compound	symmetry	functional	result
Rb2CoO3	C2/m	r2SCAN+rVV10	mean atomic volume 19.0 Å³/atom
Mn3O4(OH)2	C2	r2SCAN+U	bulk modulus K 155 GPa
Fe2V2O7	C2/m	DFT (PBE)	largest atomic magnetic moment 3.46 μ_B; saturation magnetization 0.69 T; abs((N_↑ − N_↓)/(N_↑ + N_↓)) at EF 100 %; ferromagnetic stabilization energy relative to the lowest competing magnetic order 11.4 meV per magnetic atom
Mg2Tl	Cmcm	r2SCAN meta-GGA	computed bandgap energy 0.00 eV
CaIrIn	Pnma	r2SCAN meta-GGA	ρ 8.81 g/cc; energy above the lowest-energy combination of other phases 39 meV atom⁻¹; cohesive energy of the solid 4.40 eV atom⁻¹; DOS at EF 0.45 per eV per atom
arsenopyrite-type RuSbTe	P21/c	r2SCAN+rVV10	heat of formation -0.37 eV atom⁻¹
NiAsP	Pmn21	r2SCAN meta-GGA	heat of formation -0.34 eV atom⁻¹
SrAs2O6	P-31m	AFQMC on cohesion (against r2SCAN)	change in cohesive energy on going from DFT to auxiliary-field QMC 0.04 eV atom⁻¹
RbNaVSe3	C2/c	HSE06 hybrid DFT	computed Eg^dir 1.62 eV
K4MoO4	P-1	r2SCAN meta-GGA	mean atomic volume 19.3 Å³/atom
BaCa3Cu	Cmcm	DFT (PBE)	total magnetic moment per atom 0.00 μB/atom
TlCuCoWO6	P-1	r2SCAN+U	largest atomic magnetic moment 0.66 μ_B; saturation magnetization 0.00 T; ferromagnetic stabilization energy relative to the lowest competing magnetic order -0.7 meV per magnetic atom